## orthorhombic Ba3Sr4O7 in Immm
r2SCAN results
ρ: 5.46 g/cm3
E_hull (compound itself excluded from the hull): 36 meV atom⁻¹
cohesive energy of the solid: 5.21 eV atom⁻¹

## alpha-arsenic
r²SCAN+D4 results
ρ: 5.64 g/cm3
E_hull (compound itself excluded from the hull): 0 meV atom⁻¹
DOS at EF: 0.10 per eV per atom
experimental value: density = 5.78 g/cm³ (grey, 293 K)

## tetragonal ZrPd2 in I4/mmm
r2SCAN results
ρ: 9.79 g/cm3
E_hull (compound itself excluded from the hull): 11 meV atom⁻¹
cohesive energy of the solid: 5.41 eV atom⁻¹
DOS at EF: 0.58 per eV per atom

## hexagonal RhIr3 in P-6m2
r2SCAN results
ρ: 19.96 g/cm3
E_hull (compound itself excluded from the hull): 85 meV atom⁻¹
cohesive energy of the solid: 6.64 eV atom⁻¹
DOS at EF: 1.24 per eV per atom

## Mg8FeIr7F48 in R-3
r2SCAN results
ρ: 5.22 g/cm3
E_hull (compound itself excluded from the hull): 7 meV atom⁻¹
cohesive energy of the solid: 4.26 eV atom⁻¹
DOS at EF: 0.34 per eV per atom

## tetragonal InTe in I4/mcm
r²SCAN+rVV10 results
ρ: 6.28 g/cm3
E_hull (compound itself excluded from the hull): 67 meV atom⁻¹
cohesive energy of the solid: 2.95 eV atom⁻¹
experimental value: density = 6.29 g/cm³ (298 K)

## LiGaS2 in Pna21
r2SCAN results
ρ: 2.91 g/cm3
E_hull (compound itself excluded from the hull): -103 meV atom⁻¹
cohesive energy of the solid: 3.77 eV atom⁻¹
experimental value: density = 2.94 g/cm³ (calculated X-ray density)

## monoclinic Li16CuFe8B7O32 in C2
HSE06 results
ρ: 3.28 g/cm3
E_hull (compound itself excluded from the hull): 62 meV atom⁻¹